isolated P adatom on a 1T-ZrS₂ monolayer by r2SCAN+rVV10 (remark: not checked against measurements) → ΔE_ads from the free atom (negative = exothermic) -1.456 eV
the reaction Ir(hfac)(CO)2* → Ir(CF3C(O)CC(CF3)O)(CO)2* + H* on Ir(100), hfac: hexafluoroacetylacetonate by harmonic transition-state theory on rev-vdW-DF2 (remark: this method missed its lab check on barriers; it probably has a faster way to split) → log₁₀ of the forward rate constant k_f (s⁻¹) at 200 °C 7.8, log₁₀ of the forward rate constant k_f (s⁻¹) at 300 °C 8.7, log₁₀ of the forward rate constant k_f (s⁻¹) at 400 °C 9.3, log10 of the reverse rate constant in s⁻¹ at 300 °C, per site at unit coverages 4.0, log10 γ at 300 °C, γ = reaction probability per gas-surface collision 0.0
the reaction SiH3CH3* → CH3* + SiH3* on Ni-terminated δ-Ni2Si(100) (axes b < a < c) precovered with 2.9 PF3 per nm², 1.05 nm² cell by harmonic transition-state theory on RPBE//rev-vdW-DF2 (remark: the barrier may be too high, as the path starts above the reactants' lowest state; the layer rearranges into a higher form than its reference, and a lower one may exist) → log10 of the reactive sticking coefficient at 300 °C, neglecting site blocking by the layer -11.5
splitting of chemisorbed COH into adsorbed CO and a hydrogen adatom on Al-terminated Ni₂Al₃(10-11) by r2SCAN+rVV10//rev-vdW-DF2 (remark: the same calculation in rev-vdW-DF2 missed its lab check) → activation energy from the adsorbed reactant 1.28 eV
alpha-Al₂O₃ [No. 167], Ge–vacancy defect pair (Ge_Al–V_O), total magnetic moment 1 μB for q = -2 and 0 μB for q = -3 by HSE06 + one-dimensional multiphonon theory (remark: the same atoms are lower as another defect; such values missed their lab check badly, and real capture can be far faster) → electron-capture cross section of the -2 charge state at 300 K, direct multiphonon process 1.3e-19 cm², electron-capture cross section of the -2 charge state at 150 K, direct multiphonon process 1.1e-20 cm², electron-capture cross section of the -2 charge state at 450 K, direct multiphonon process 3.7e-19 cm², direct multiphonon electron capture coefficient at 300 K for the defect in charge state -2 2.4e-12 cm³/s, local Arrhenius activation energy of the electron-capture cross-section σ_n at about 300 K, trap charge -2 before capture 0.08 eV
aluminum nitride AlN, Zn–vacancy defect pair (Zn_Al–V_Al), total magnetic moment 3 μB for q = +1 and 2 μB for q = 0 by DD-r2SCAN (remark: the same atoms are lower as another defect; the spin is unsure; may be a broken-symmetry spin state; such values missed their lab check) → vertical emission energy for radiative electron capture at charge state +1 4.73 eV, vertical excitation energy from the defect level to the CBM, initial charge state 0 6.34 eV, vertical emission energy for recombination of a valence band hole with the defect in charge state 0 0.31 eV, vertical photoionization energy for hole emission from charge state +1 1.92 eV
the reaction TiI4* + SiCl3* → TiI3* + SiCl3I* on Si/Ti-terminated Ti5Si3(0001) by harmonic transition-state theory on optB88-vdW//rev-vdW-DF2 (remark: the same calculation in rev-vdW-DF2 missed its lab check on barriers; the program warned about an electronic state; the barrier may be too low, as DFT didn't follow the whole path) → base-10 logarithm of the per-site forward rate constant in s⁻¹ at 200 °C and unit coverages -3.5, base-10 logarithm of the per-site forward rate constant in s⁻¹ at 300 °C and unit coverages -0.7, base-10 logarithm of the per-site forward rate constant in s⁻¹ at 400 °C and unit coverages 1.2, log10 of the reverse rate constant in s⁻¹ at 300 °C, per site at unit coverages 0.9
clean Si₀.₅Ge₀.₅(100)-p(2×2) with buckled dimers and adsorbed WCl₅, coverage 0.82 per nm², reacted: split into WCl3 (on Ge) and 2 × Cl (on Si), 2 W-Cl bonds opened by ωB97M-V//r2SCAN+rVV10 (remark: the same calculation in r2SCAN+rVV10 missed its lab check; one random arrangement of the alloy; other products may be lower) → reactive adsorption energy relative to the gas-phase molecule (negative = exothermic) -4.02 eV
N substituting for O near the interface of Al₂O₃ on Al₀.₂₅Ga₀.₇₅N(0001), 4.7 Å into amorphous Al₂O₃ from interface 1 (Ga face, (0001), of Al₀.₂₅Ga₀.₇₅N), site bonded to 3 Al by HSE06 hybrid DFT (remark: one site in one model) → net magnetic moment (spin only) in charge state +2 1 μB, shortest bond distance from the N atom, to a neighbouring O, charge state +2 1.320 Å, IAO atomic charge of N for the defect in charge state +2 -0.41 e, largest atomic Hirshfeld spin population, on N, charge state +2 0.53 μB
CH₃CH₂I(ads) → C₂H₅(ads) + I(ads) on Mo(110) at a Cl precoverage of 8.9 nm⁻², 1.12 nm² of surface per periodic cell by rev-vdW-DF2 (remark: this method missed its lab check on clean surfaces' barriers; the barrier may be too high, as the path starts above the reactants' lowest state; the saddle is mainly another motion than the bond's breaking) → activation energy from the adsorbed reactant 1.46 eV, E_a,app (from the gas-phase reactant) 1.14 eV
V_Ge near the interface of SiO₂ on strain-relaxed Si₀.₂₅Ge₀.₇₅(001), at a depth of 2.1 Å in the Si₀.₂₅Ge₀.₇₅ from interface 2, with 2 Ge + 2 Si as nearest neighbors by TASK (remark: one site in one model; shallow levels aren't counted; the carrier is trapped on other atoms nearby) → preferred charge state in the p-type limit (Fermi level at the Si₀.₂₅Ge₀.₇₅ VBM) 0.00 e, stable charge state at the CBM of Si₀.₂₅Ge₀.₇₅ -2 e
the reaction SiH3CH3* → SiH2CH3* + H* on Si-terminated TaSi2(10-12) precovered with 7.9 CH3O per nm², 1.53 nm² cell by harmonic transition-state theory on RPBE//rev-vdW-DF2 (remark: the surface itself rearranges; the layer rearranges into a lower form than its reference; an adsorbed state may be short-lived; it may split as it lands; the layer has a lower arrangement that the search missed; counts from the reactant's rearranged layer; the top may be too high, as its layer is in a higher form than the reactant's; the search may have missed a lower arrangement of the layer; may include a further rebuilding of the surface; the barrier may be far too high, as the top wasn't joined to the reactant; no saddle, as the path falls straight to the products; the reactant is unbound in this method, so this means little) → log₁₀ of the forward rate constant k_f (s⁻¹) at 200 °C -6.0, log₁₀ of the forward rate constant k_f (s⁻¹) at 300 °C -3.3, log₁₀ of the forward rate constant k_f (s⁻¹) at 400 °C -1.3
rutile GeO₂ [No. 136], O vacancy (V_O), total magnetic moment 1 μB for q = +1 and 0 μB for q = 0 by HISS (remark: one charge is never the lowest (negative U); such values missed their lab check) → vertical emission energy for radiative electron capture at charge state +1 0.34 eV, vertical excitation energy from the defect level to the CBM, initial charge state 0 3.33 eV, vertical emission energy for recombination of a valence band hole with the defect in charge state 0 1.71 eV, vertical photoionization energy for hole emission from charge state +1 4.70 eV
reaction Ni(dmap)2(g) + Si2H6(g) → Ni(s) + 2 SiH3OCH(CH2N(CH3)2)(CH3)(g), dmap: 1-dimethylamino-2-propoxide by RPBE//rev-vdW-DF2 (remark: this method missed its lab check, putting depositions too far uphill) → reaction energy (electronic) -2.18 eV, Gibbs reaction energy at 200 °C, all gases at 1 bar each -2.34 eV, Gibbs reaction energy at 300 °C, all gases at 1 bar each -2.38 eV, Gibbs reaction energy at 400 °C, all gases at 1 bar each -2.42 eV
3C-SiC [F-43m], Rh on Si's site, 3C polytype, charge -1, spin 1, about Cs symmetry by PBEsol on HSE06 geometries (remark: the ground state is unsure) → N↑ − N↓ summed over all C atoms 0.77 electrons, N↑ − N↓ summed over all Rh atoms 0.27 electrons, N↑ − N↓ summed over all Si atoms 0.97 electrons
the reactant complex of the gas-phase abstraction Ti(N(CH3)2)2Cl2 + CH3 → Ti(N(CH3)2)2Cl + CH3Cl, doublet by ωB97M-V//ωB97X-D3(BJ) (remark: not checked against measurements) → H − H(separated reactants) at 298 K -5.2 kJ/mol
gaseous MoH(N(SiH3)2)(MeCp)(CO)(NO) by ωB97X-D3(BJ) → net dipole moment 4.49 D
α-cristobalite SiO₂(101) at a hydroxyl coverage of 4.9 nm⁻² (one OH per silanol Si), reaction O-BCl2* + H2 → O-BHCl* + HCl (co-reactant's ligand exchange; following O-H* + BCl3 → O-BCl2* + HCl; the grafted B is bonded to one O of the surface), calculated in a cell of 1.63 square nanometers by HSE06-D3(BJ)//r2SCAN+rVV10 (remark: r2SCAN+rVV10 missed its lab check on barriers) → intrinsic activation energy (adsorbed state to transition state) 1.57 eV, ΔE‡ relative to separated reactants 1.48 eV, backward activation energy from the adsorbed product complex 1.30 eV, overall barrier for reaction and desorption, taken as the largest uphill energy difference from any earlier to any later state 1.57 eV
amorphous Ga-Zn oxide (Ga:Zn = 2:1), Ga atom (bonded to 5 O; to 4 O without the defect; 3.39 Å from the defect) at an O vacancy (charge +2; the missing O was bonded to 2 Ga and 1 Zn; nearest metals Ga at 2.3 Å, Ga at 2.5 Å, Ga at 2.6 Å, Zn at 3.1 Å and Ga at 3.4 Å) by LAK on r2SCAN geometries (remark: such values missed their lab check; a learned potential made the glass) → ⁷¹Ga QCC (C_Q) -20.8 MHz
adsorbed Pt monomer on TiN(111) with a full NH overlayer that continues the N sublattice by r2SCAN+rVV10 (remark: this method missed its lab check on metal adatoms; a lower site may have been missed; the adatom is metastable, as it's lower once it enters or rearranges the surface; it has partly or wholly broken a bond of the surface; an idealized termination) → ΔE_ads from the free atom (negative = exothermic) -2.229 eV
Ru₂Al₃ intermetallic [No. 139], vacancy-assisted In migration, substituting for Al, as a complex with a vacant Al site by optB86b-vdW on r2SCAN geometries (remark: not checked against measurements; an upper bound; activation energies built on it missed their lab check) → E_m in the (001) plane 1.30 eV, upper bound on the migration barrier for three-dimensional diffusion 3.62 eV, E_saddle,max (solute hops) − E_min (solute–vacancy pair) 0.57 eV
HfZrO4 [Pc], Sc on Hf's site next to Ta on Hf's site, an ordered alloy, in its lowest form at each charge by r2SCAN meta-GGA (remark: one charge would lose its carrier to a band; not checked against measurements) → (+1/0) defect level above the top of the valence band -0.03 eV, dε(+1/0)/dP, referenced to the VBM -1 meV/GPa, pressure coefficient of E_C − ε(+1/0) 14 meV/GPa
β-Si3N4(0001) with 6.0 OH and 6.0 NH per nm², after adsorbing 4.0 HF per nm², removal of one surface atom as NH3(g), 1.50 nm² cell by rev-vdW-DF2//r2SCAN+rVV10 (remark: not checked against measurements; a rebuilt layer, which a real surface needn't reach; an upper bound; the starting surface has a lower form) → E_rem, lowest value among the sites found, any ligands sourced from the surface 0.50 eV
Cl-terminated Si(111) with one Cl per top-layer Si atom, etch step (*Si)2SiCl2 → the surface without it + SiCl2(g) (SiCl2 leaving; once the site has reacted with 1 Cl2), simulation cell with a 1.15 nm² cross-section parallel to the surface by RPBE//r2SCAN+rVV10 (remark: r2SCAN+rVV10 missed its lab check on barriers; a structure isn't fully relaxed; an adsorbed atom starts beneath the surface; includes the strain of a crowded layer; its electronic state is in doubt; other bonds change too) → backward barrier from the adsorbed product state 1.53 eV